When adsorbed H2O on Al-terminated Ni2Al3(10-11) is calculated with rev-vdW-DF2, the zero-point energy change on adsorption (ΔZPE) is 0.07 eV, the q_Bader(ads) is -0.14 e, the ΔΦ (after minus before adsorption) at one adsorbate per 1.21 nm² is -0.35 eV and the highest harmonic vibrational frequency of the adsorbate is 3565 cm⁻¹.